Formula & Case & Functional & Remark & Segregation energy from its most stable form, off the lattice sites beside an empty Cu site, in bulk CuAl2 (negative if bound) [eV] \\
\hline
S on a Cu site at the metastable structure of the coincident-site interface of θ-CuAl$_2$(001) (Al termination) with WC-type TaN(0001) (Ta termination) & substituting for Cu 3.2 Å from the interface plane, one solute atom per 1.08 nm², matched at 3:15 surface cells, rotated by 15°, TaN strained by 0.1% and -3.7% & r²SCAN & not checked against measurements; an idealized interface, with no sites tried inside the TaN; the clean interface may be only metastable; the solute relaxes over 1 Å off that site & -1.45 \\